First-principles data

t-ZrO₂ | GGA-PBEsol | lowest optical phonon at the zone centre (negative if imaginary) 117.4 cm⁻¹ | mean electronic relative permittivity 5.594 | long-wavelength refractive index (mean over directions) 2.365 | birefringence (extraordinary less ordinary index) -0.128; vs experiment: electronic permittivity 4.9 (tetragonal, average over directions); ZrO2 (phase not stated): size of the birefringence 0.07; ZrO2 (tetragonal, P42/nmc): refractive index 2.05 (film, visible region, approximate)
Ti6Nb3FeRu2 in Cmmm | PET-OMat-S (machine-learned potential) | lowest optical phonon at the zone centre (negative if imaginary) 126.0 cm⁻¹
tetragonal TiZrO₄ in I4₁md, no. 109, at 12 GPa | GGA-PBEsol (remark: doubtful) | lowest optical phonon at the zone centre (negative if imaginary) 18.68 cm⁻¹
tetragonal Ga₂CuTe₄ in P4̄2m, no. 111 | PET-MAD-S 1.6 (machine-learned potential) | lowest optical phonon at the zone centre (negative if imaginary) 62.45 cm⁻¹
triclinic C₃₄H₂₀F₄O₂ in P1̄, no. 2, at 3 GPa | HSE06+D3(BJ) | lowest optical phonon at the zone centre (negative if imaginary) 66.82 cm⁻¹
tetragonal VTaSi₂As₂ in P4mm, no. 99 | PET-OMAD-S (machine-learned potential) | lowest optical phonon at the zone centre (negative if imaginary) 125.9 cm⁻¹
SrMgAg5 in I-4m2 | HSE | lowest optical phonon at the zone centre (negative if imaginary) 61.73 cm⁻¹
trigonal In₃Au₄Y₂ in P3̄m1, no. 164 | PET-OMat-S (machine-learned potential) | lowest optical phonon at the zone centre (negative if imaginary) 30.23 cm⁻¹
monoclinic GaAlK₂S₄ in C2, no. 5 | r²SCAN | lowest optical phonon at the zone centre (negative if imaginary) 40.62 cm⁻¹
KNCO in R3m | vdW-DF2 | lowest optical phonon at the zone centre (negative if imaginary) 130.8 cm⁻¹
PdAgF4 in C2/m | GGA-PBEsol | lowest optical phonon at the zone centre (negative if imaginary) 42.08 cm⁻¹
cubic Mg₂YAl in Fm3̄m, no. 225 | PET-OMAD-S (machine-learned potential) | lowest optical phonon at the zone centre (negative if imaginary) 154.6 cm⁻¹
hexagonal Au₂Lu in P6/mmm, no. 191, +1.2% uniaxial strain along [0001] | PET-OMat-S (machine-learned potential) | lowest optical phonon at the zone centre (negative if imaginary) 44.29 cm⁻¹
InBAsSb in P4/mmm | GGA-PBEsol | lowest optical phonon at the zone centre (negative if imaginary) -321.2 cm⁻¹
trigonal Al₄NP₂As in P3m1, no. 156 | GFN1-xTB (tight binding) | lowest optical phonon at the zone centre (negative if imaginary) 48.96 cm⁻¹
orthorhombic Na₂AuAsS₄ in Pmn2₁, no. 31 | PET-OMat-S (machine-learned potential) | lowest optical phonon at the zone centre (negative if imaginary) 31.24 cm⁻¹